First-principles data

Crystal, Space group, Case, Method, Remark, Result
Hf2TiTe6 (hafnium titanium telluride), C2/m, -, TM, doubtful: it includes the strain energy of another functional's geometry, E_f -0.82 eV atom⁻¹
Ta5Sb (tantalum antimonide), P2/m, -, DFT (r2SCAN), -, E_f -0.06 eV atom⁻¹
perovskite GaYO3, Pnma, -, DFT (r2SCAN), -, V/N 11.0 Å³/atom
UFeGa5, P4/mmm, +2% uniaxial strain along [110], SevenNet-0 (machine-learned potential), -, V/N 17.5 Å³/atom
Fe3Ni2 intermetallic, P4/mmm, -0.8% axial strain in the [100] direction, hybrid DFT (HSE06), -, calculated Eg 0.00 eV
HfWTi2Si4 (hafnium tungsten titanium silicide), Pmm2, -, DFT (PBEsol), -, Debye temperature derived from elastic moduli 412.8 K
Pd3Ga2 intermetallic, P-3m1, -, PET-MAD-S 1.6 (machine-learned potential), without LO-TO splitting, maximum zone-center phonon frequency (no LO-TO splitting) 214 cm^-1
Hf3Te2 (hafnium telluride), I4/mmm, under biaxial strain of +1.2% in the (001) plane, rVV10, -, calculated Eg 0.00 eV
PbMgSSe, R3m, R3m order with 50% unlike pairs, hybrid DFT (HSE06), -, V/N 23.3 Å³/atom
Sn3NbS5Se3, Cm, under 2 GPa, DFT (r2SCAN), -, longest Nb bond length in the first coordination shell 2.762 Å; relative volume change -4.554 %
ZrCrAs (zirconium chromium arsenide), Pnma, -, hybrid DFT (HSE06), -, density of states N(E) averaged over approximately EF ± 0.4 eV 0.268 states/eV per atom; largest local spin magnetic moment μ_spin 3.498 μB
Co2IrNi3Ga2 intermetallic, P-4m2, "under biaxial strain of +1.5% in the (001) plane, other dimensions fixed", DFT (PBEsol), -, magnetic moment per atom 0.54 μ_B/atom
CsSnTe2 (cesium tin telluride), I4/mcm, -, DFT (r2SCAN), -, E_f -0.68 eV atom⁻¹
Nb6AlGaC2 (niobium aluminum gallium carbide), Amm2, under biaxial strain of +3% in the (010) plane, DFT (r2SCAN), "doubtful: the average over energy may be far from the value at the Fermi level itself, and can even change the other way", density of states N(E) averaged over approximately EF ± 0.2 eV 0.407 states/eV per atom
AlAgSiS4, I-4, -, PBEsol+D3(BJ), -, orientationally averaged effective hole mass (harmonic average) 1.452 mₑ
ZrTiV3Fe intermetallic, R3m, -, DFT (PBEsol), -, E_f -0.16 eV atom⁻¹